First-principles data

V6Mo in P-1 by r²SCAN => DOS near EF (about ±0.4 eV) 1.353 states/eV per atom
LiZrCu3Au in R3m, rhombohedral by MS0 => DOS near EF (about ±0.4 eV) 0.499 states/eV per atom
TaNbC2 in P-6m2, hexagonal, B dopant on a C site (B_C) (next to 3 Nb and 2 Ta), 1 in 16 by r²SCAN (remark: doubtful) => DOS near EF (about ±0.4 eV) 0.360 states/eV per atom
Cu2Te in Cmcm by HSE06+D3(BJ) => DOS near EF (about ±0.4 eV) 0.304 states/eV per atom
Pd8In in I4/mmm, tetragonal by N12 => DOS near EF (about ±0.4 eV) 1.150 states/eV per atom
Hf3Co2Zn3 in P31m, trigonal, neutral Zn vacancy (V_Zn), 24-atom cell by r²SCAN => DOS near EF (about ±0.4 eV) 0.642 states/eV per atom
Sc4Ag2ZnCd in C2/m, monoclinic by r²SCAN-L => DOS near EF (about ±0.4 eV) 0.943 states/eV per atom
Ta3Mo5 in I4mm, tetragonal, vanadium dopant on a Ta site (next to 8 Mo and 6 Ta), 1 in 12 by r²SCAN => DOS near EF (about ±0.4 eV) 0.516 states/eV per atom
Ti2TaAl9 in Fmmm, neutral H interstitial, 36-atom cell by HSE => DOS near EF (about ±0.4 eV) 0.233 states/eV per atom
InGa2BAs4 in R3m, rhombohedral, Hg dopant on an In site (Hg_In), 1 in 4 by r²SCAN+SOC => DOS near EF (about ±0.4 eV) 0.089 states/eV per atom
Zr4Co7Ge6 in Im-3m, neutral Co vacancy (4-fold site), 34-atom cell by r²SCAN+rVV10 => DOS near EF (about ±0.4 eV) 0.524 states/eV per atom
SrPt3Si2 in P6/mmm, Sb substituting for Si, 16.7% Sb by DFT-LDA => DOS near EF (about ±0.4 eV) 0.487 states/eV per atom